Simulation summary

Within MACE-MPA-0 (machine-learned potential), Zn at a substitutional site in ruthenium in Fm-3m, #225 (on 1 of 27 sublattice sites) is found to have a substitution energy E_sub of 0.2 eV. Within DFT (PBEsol), Al2NP(11-20) in P3m1, #156 (3.5 Å thick) is found to have a γ_surf of 0.5 J m⁻². ordered W0.25Mo0.75(100) in C2/m, #12 (13.3 Å thick) was studied in rev-vdW-DF2 (remark: doubtful: it includes the strain energy of another functional's geometry), where its γ_surf equals 3.3 J m⁻². Mn incorporated on the Si sublattice in Ge6SiC in P3m1, #156 (on 1 of 4 sublattice sites) was studied in DFT (PBE), where its average DOS within approximately ±0.4 eV of the Fermi level equals 0.161 states/eV per atom, its spin polarization near E_F equals 22.94 %, its total spin magnetic moment of the cell equals 3.318 μB and its maximum spin magnetic moment on a single atom equals 3.093 μB. Within rev-vdW-DF2, Bi incorporated on the Pb sublattice in PbZnS2 in R-3m, #166 (at a (0001) biaxial strain of -4.5% (ordered structure's axes), site fraction 1/8) (remark: doubtful) is found to have a total spin magnetic moment of the cell of 0.357 μB and a maximum spin magnetic moment on a single atom of 0.034 μB. Within r2SCAN meta-GGA, TiMoN2 in P3m1, #156 is found to have an average DOS within approximately ±0.4 eV of the Fermi level of 0.414 states/eV per atom, a spin polarization near E_F of -8.60 % and a maximum spin magnetic moment on a single atom of 0.485 μB. Y2ScIn3N6 in C2 was studied in PET-OMat-S+D3(BJ) (machine-learned potential), where its bulk modulus B equals 164 GPa. rhombohedral Sb2Te3 in R-3m was studied in DFT-LDA, where its calculated gap between the highest occupied and lowest unoccupied levels equals 0.065 eV.